DFT results

| formula | case | functional | remark | length of the new La-N bond in the product [Å] |
|---|---|---|---|---|
| hexagonal La₂O₃(0001) surface with a hydroxyl density of 10.0 OH/nm² | reaction OH* + aniline → NHPh* + H2O, slab cell with a surface area of 1.20 nm² | r²SCAN+rVV10 | the slab has a lower form; the surface has many forms, and lower ones may exist | 2.80 |